DFT results

ωB97X-D3(BJ) predicts that the reactant complex of the gas-phase silylation MoBr4 + SiH2Cl2 → Mo(SiHCl2)Br3 + HBr (triplet) has an interatomic distance R(Mo-Br) for the bond cleaved during the reaction of 2.39 Å, a Mayer bond order for the molybdenum–bromine bond that undergoes cleavage in the reaction of 1.07, an interatomic distance R(H-Si) for the bond cleaved during the reaction of 1.47 Å, a Mayer bond order for the hydrogen–silicon bond that undergoes cleavage in the reaction of 0.94, a Mo–Si separation for the bond created by the reaction of 3.78 Å and a MBO of the Mo–Si bond that forms in the reaction of 0.00.